{"compound": "Ba2CuMgFe2F14", "space_group": "C2/c", "method": "r²SCAN+U", "other spins edge below the valence band top [eV]": 0.64, "other spins edge above the conduction band bottom [eV]": 0.09}
{"compound": "NaMnCrF6", "space_group": "P321", "method": "r²SCAN+U", "other spins edge below the valence band top [eV]": 0.78, "other spins edge above the conduction band bottom [eV]": 0.19}